First-principles data

Calculations on Ca₂MnPt₃Ga₄ [P4̄m2] with r2SCAN yield a net magnetization of 0.0 μB per atom.

With r2SCAN+rVV10, we obtain for SrPuO₂(TeO₃)₂ [C2/m] a net magnetization of 0.2 μB per atom.

With r2SCAN+rVV10, we obtain for Ba₆GeO₂ [C2/m] a net magnetization of 0.0 μB per atom.

Calculations on AgUBr₅ [C2/c] with r2SCAN+rVV10 yield a net magnetization of 0.3 μB per atom.

With r2SCAN+U, we obtain for LiPbPuO5 [C2/c] a net magnetization of 0.0 μB per atom.

With r2SCAN, we obtain for Mn₃FeAs₄ [P2/m] a net magnetization of 1.6 μB per atom.

With r2SCAN, we obtain for Li2AgIrF8 [Cmmm] a net magnetization of 0.0 μB per atom.

Calculations on HfFeCo₄ [F4̄3m] with r2SCAN yield a net magnetization of 1.5 μB per atom.

With r2SCAN+rVV10, we obtain for PaSnSe₃ [P2₁/m] a net magnetization of 0.0 μB per atom.

With r2SCAN, we obtain for Mg₂Sc₃CrS₈ [R3̄m] a net magnetization of 0.0 μB per atom.

With r2SCAN, we obtain for Fe6IrPt [P4/mmm] a net magnetization of 2.4 μB per atom.

With r2SCAN, we obtain for CdPa₄O₁₀ [I4/m] a net magnetization of 0.1 μB per atom.

With r2SCAN+rVV10, we obtain for AgNpSbS4 [Imma] a net magnetization of 0.0 μB per atom.

With r2SCAN, we obtain for NpPuN3 [C2/m] a net magnetization of 1.2 μB per atom.

Calculations on HgIn₂NpBr₆ [R3] with r2SCAN+U yield a net magnetization of 0.0 μB per atom.

Calculations on Am₂TiVO₆ [C2/m] with r2SCAN+U yield a net magnetization of 0.0 μB per atom.